formula; space group; case; method; E_f [eV]
Sn2GeSiO8; Cmmm; neutral O vacancy (next to 1 Si and 2 Sn), 24-atom cell, from the pure elements; MACE-MPA-0+D3(BJ) (machine-learned potential); 4.2